First-principles data

Within PBEsol+D3, the (100) surface of InAl4N5 (space group I-4) (14.2 Å film) is found to have an ionisation energy of 5.79 eV.
Within DFT-HSE06, Ba2Rh(110) surface (space group No. 136) (t_film = 10.1 Å) (remark: doubtful: it includes the strain energy of another functional's geometry) is found to have a surface formation energy of 0.30 J m-2.
Within PET-MAD-S 1.6 (machine-learned potential), a neutral B interstitial in Ti2W (space group I4/mmm) (27-atom cell, Ti-rich) is found to have an E_form of -0.29 eV.
The (110) surface of Nb3W2Mo (space group P4mm) (9.0 Å film) was studied in DFT-HSE06, where its electron work function equals 4.59 eV.
Within WC, the V_Au⁰ defect (next to 2 Au, 8 Pd and 2 Sc) in Sc2Pd5Au5 (space group No. 12) (supercell size: 36 atoms, reference: pure elements) (remark: doubtful: it includes the strain energy of another functional's geometry) is found to have an E_form of 1.91 eV.
Within BEEF-vdW, the V_F⁰ defect in rhodium(III) fluoride (RhF3) (space group No. 227) (32 atoms/cell) is found to have a M_tot per cell of 1 μB and a maximum spin magnetic moment on a single atom of 0.353 μB.
Within MACE-MPA-0 (machine-learned potential), IrCo4Ni (space group No. 5) is found to have a mean atomic volume of 11.7 Å³/atom.
Cd2OSe(100) surface (space group No. 62) (t_film = 12.0 Å) was studied in DFT-r2SCAN, where its ⟨dNN⟩ equals 2.263 Å, its z_max − z_min of the slab's atomic positions equals 9.299 Å and its shortest interatomic distance equals 2.077 Å.
Fr2TaSCl5 (space group No. 107) was studied in DFT-r2SCAN, where its length of lattice vector a equals 7.372 Å and its c lattice constant equals 10.87 Å.
The Sn_Bi defect in Au4In7Bi (space group No. 215) (1 in every 4 substituted) was studied in DFT-r2SCAN (remark: doubtful), where its electronic density of states near the Fermi level (within about 0.4 eV) equals 0.305 states/eV per atom.
Ca2IrAgC (space group No. 123) was studied in DFT (LDA), where its electronic density of states near the Fermi level (within about 0.4 eV) equals 0.365 states/eV per atom.
Y2GaAu (space group No. 38) was studied in SCAN+rVV10, where its electronic density of states near the Fermi level (within about 0.4 eV) equals 0.677 states/eV per atom.
Sn substituting for Si (site 4 of 4) in WSi4C5 (space group R3m) (1 in 16) was studied in DFT-r2SCAN (remark: doubtful: the cells may differ in a second way, such as a distortion that only some of them made, so their differences needn't come from the stated change), where its electronic density of states near the Fermi level (within about 0.4 eV) equals 0.217 states/eV per atom.
HfZr2Co (space group No. 36) was studied in DFT-r2SCAN, where its mean atomic volume equals 19.6 Å³/atom.
Within DFT-HSE06, Ti2V3Fe (space group No. 166) is found to have an electronic density of states near the Fermi level (within about 0.4 eV) of 0.570 states/eV per atom, a G_Hill of 81.20 GPa, a Young's modulus E in the Hill approximation of 214.0 GPa, an elastic constant C11 of 291.2 GPa, an elastic constant C12 of 139.9 GPa and an elastic constant C13 of 142.4 GPa.
Within HSEsol, the (100) surface of BaMg2Si2 (space group I4/mmm) (11.5 Å film) is found to have an electron work function of 3.22 eV.
Zn substituting for Mn (site 2 of 3) in Mn4CrO8 (space group C2/m) (1 in 8) was studied in PBEsol+DMFT (remark: not the ground state), where its maximum long-time d-shell magnetic moment in the paramagnetic phase equals 4.801 μB and its largest equal-time local magnetic moment of any d shell equals 4.821 μB.
Within DFT-r2SCAN, Sr substituting for Ba in BaZrAs2O8 (space group C2/m) (1 in 4) is found to have a length of lattice vector a of 8.589 Å, a b lattice parameter of 5.589 Å, a c lattice constant of 7.899 Å, a mean distance between the dopant and its 6 nearest neighbours of 2.637 Å and a ΔV/V (per-atom volumes) of -1.617 %.
The Br_Cl defect in Cs2NbClI5 (space group No. 107) (1 in every 4 substituted) was studied in r²SCAN+SOC, where its electronic density of states near the Fermi level (within about 0.4 eV) equals 0.747 states/eV per atom.
Pt5Ni(10-10) surface (space group No. 189) (t_film = 16.3 Å) was studied in DFT-r2SCAN, where its net magnetic moment μ equals 0.46 μB/atom.
MnCo3Al4(110) surface (space group No. 123) (t_film = 6.0 Å) was studied in DFT-PBEsol, where its electronic density of states near the Fermi level (within about 0.2 eV) equals 0.753 states/eV per atom, its near-EF spin polarization equals -16.87 % and its maximum spin magnetic moment on a single atom equals 2.985 μB.
MgHf2Ir3 (space group No. 123) was studied in PET-OMat-S (machine-learned potential), where its ΔEf equals -0.83 eV per atom.
YCuSb2(100) surface (space group No. 129) (t_film = 10.6 Å) was studied in TASK, where its electron work function equals 4.12 eV.
The Ir_Co defect in gamma′-TiCo3 (1 in every 24 substituted) was studied in DFT-PBEsol, where its electronic density of states near the Fermi level (within about 0.4 eV) equals 1.336 states/eV per atom, its near-EF spin polarization equals -12.87 %, its M_tot per cell equals 5.027 μB and its maximum spin magnetic moment on a single atom equals 0.360 μB.